First-principles data

LAK on r²SCAN geometries predicts that an O atom (bonded to 3 In and 1 Zn; to 3 In without the defect; 3.67 Å from the defect) at interstitial H (charge +1; as a hydroxyl; nearest metals Zn at 2.5 Å, Zn at 2.5 Å, Zn at 2.6 Å, In at 2.7 Å and In at 3.2 Å) in amorphous phase of In-Ga-Zn-O with 2:1:3 cation stoichiometry (remark: such values missed their lab check; a learned potential made the glass; includes a lasting rearrangement of the glass) has a quadrupole coupling C_Q of ¹⁷O of 1.08 MHz.
LC-ωPBE gives a Ga dangling bond (backed by two As and one O) near the interface of Al2O3 on Ga-terminated GaAs(001) (0.8 Å into the GaAs from interface 1, the upper cation-terminated (001) face of GaAs against Al2O3, total charge 0, reaction: among the atoms of Ga• + HF, a step that breaks As-Ga, Al-O and F-H and forms Al-F) (remark: one path at one site in one model; a more direct path may be much lower; an end point may not be fully relaxed; not checked against measurements) an energy of the transition state relative to the neutral dangling bond alone and HF in the gas of 0.15 eV.
PBEsol predicts that the band of the twist of BH2 bonded to two Ge (mixed with the wag of H bonded to B and Ge; one mode per cell) at the reacting site after the step B2H6(g) → BH3* + BH3(g) (at two bonded surface atoms (bare Ge and bare Ge)) on otherwise H-passivated (110) surface of Ge (1.4 nm² cell) (remark: the product may have lower forms) has a harmonic wavenumber of 917 cm-1.
r²SCAN+rVV10 gives a shorted capacitor of wurtzite Al0.67Sc0.33N (0001) between Ti-ended TiN(111) electrodes (8 cation planes thick, ordered alloy with zigzag chains of the rarer cation, rock-salt TiN strained to fit the film, abrupt single-domain model, with Sc in place of all the outermost cations at its top interface, polarized toward the top interface, planes counted from the interface that the polarization points away from) (remark: not checked against measurements; the electrode is strained by up to 5.6%) a density of states at the Fermi level in cation plane 7 of 0.011 per eV per cation and a density of states at the Fermi level in cation plane 8 of 0.097 per eV per cation.
HSE06 gives the (Mg_Ga–F_N) defect complex in alpha-gallium(III) nitride (in its lowest form at each charge) (remark: not checked against measurements) a relaxation volume (charge +1, Fermi level at the valence band top) of 7.3 Å³, a relaxation volume (charge +1, Fermi level at the conduction band bottom) of 13.4 Å³, a slope of the formation energy with tensile biaxial strain in the (001) plane (charge +1, Fermi level at the valence band top) of -171 meV/%, a slope of the formation energy with tensile strain under uniaxial stress along [100] (charge +1, Fermi level at the valence band top, minimum over orientations) of -68 meV/% and a slope of the formation energy with tensile strain under uniaxial stress along [100] (charge +1, Fermi level at the valence band top, maximum over orientations) of -53 meV/%.
rev-vdW-DF2 gives the reaction Ru(C6H6)(tmm)* → Ru(cyclo[CCHCHCHCHCH])(tmm)* + H* on Ru(0001) precovered with 7.5 NH per nm² (1.59 nm² cell, tmm: trimethylenemethane) (remark: this method missed its lab check on clean surfaces' barriers; the layer has a lower arrangement that the search missed; the barrier may be too high, as the path starts above the reactants' lowest state; any barrier to entering the layer is left out) an energy of the transition state relative to the gas-phase reactant of -0.24 eV.
PBEsol gives the band of the Si-O stretch of OH bonded to Si (mixed with the motion of the slab's own bonds; one mode per cell) at the reacting site before the step O-HfCl3* + H2Se → O-HfCl2(SeH)* + HCl (earlier: HfCl4 binds at O-H and loses Cl as HCl) on α-cristobalite SiO2(101) surface with 4.9 single silanol groups per nm² (1.6 nm² cell) (remark: not checked against measurements; rough, from few k-points) an infrared intensity (per cell, summed over both in-plane directions) of 37 km/mol.
r2SCAN predicts that Ge migration along the coincidence-lattice interface of Cu(111) with Si-terminated 3C-SiC(111) (matched at 13:9 surface cells, rotated by 13.9°, SiC strained by -1.4% and -1.4%) (remark: this method missed its lab check; an idealized interface) has an activation energy including any defect formation (along [-101]) of 1.89 eV, an activation energy including any defect formation (along [1-21]) of 1.89 eV, an activation energy in the easiest direction minus the bulk's of 0.14 eV and an activation energy in the easiest direction minus the bulk's, plus the segregation energy of -0.31 eV.